Computed values

At the PET-OMat-S (machine-learned potential) level, Al3Rh2Ru [P4/mmm, tetragonal] shows a bulk modulus B of 191 GPa.
At the PET-MAD-S 1.6+D3(BJ) (machine-learned potential) level, CsBa2NaCl6 [R3, rhombohedral] shows a bulk modulus B of 19 GPa.
According to PET-OMAD-S+D3(BJ) (machine-learned potential), PtBr3I [C2/m, monoclinic] has a bulk modulus B of 36 GPa.
At the GGA-PBEsol level, LaBaSi2Ge2 [P-3m1, trigonal] shows a bulk modulus B of 61 GPa.